Simulation summary

With r2SCAN+U, we obtain for Ba₂PaMoO₆ (space group #225) a volume of 15.7 Å³ per atom.
With DFT-PBE, we obtain for Ge3Si2O10 (space group P-6) a density of 2.16 g/cm³, an energy above competing phases of 33 meV/atom and a cohesive energy of 5.47 eV/atom.
With r2SCAN+rVV10, we obtain for GdBrF (space group #160) a volume of 22.0 Å³ per atom.
With r2SCAN+rVV10, we obtain for KTl₂Ag₃S₃ (space group #194) a density of 6.75 g/cm³, an energy above competing phases of 17 meV/atom and a cohesive energy of 3.16 eV/atom.
Calculations on WNiSi (space group #62) with DFT (r2SCAN) yield a shear modulus of 110.2 GPa and a Young's modulus of 290 GPa.
With r2SCAN+rVV10, we obtain for Ba2AuAs (space group R-3m) (no spin) a volume of 36.9 Å³ per atom.
With r2SCAN+U, we obtain for Ba2CrRuO6 (space group P-6m2) a computed least direct gap of 1.10 eV.
Calculations on LiMnNiGe (space group #216) with DFT (r2SCAN) yield a density of 6.38 g/cm³, a cohesive energy of 3.59 eV/atom and a states at Fermi level of 0.253 per eV per atom.
Calculations on NaIrF₆ (space group #148) with DFT (r2SCAN) yield a density of 4.71 g/cm³, an energy above competing phases of -42 meV/atom and a cohesive energy of 3.76 eV/atom.
Calculations on YRu₂B₂ (space group #70) with DFT (r2SCAN) yield a computed band gap of 0.00 eV.
With DFT-PBE, we obtain for Y2Hf2Zr3O13 (space group P1) a volume of 12.2 Å³ per atom.
With DFT (r2SCAN), we obtain for ZrReSi (space group P-62m) a density of 10.56 g/cm³, an energy above competing phases of -167 meV/atom, a cohesive energy of 6.80 eV/atom and a states at Fermi level of 0.24 per eV per atom.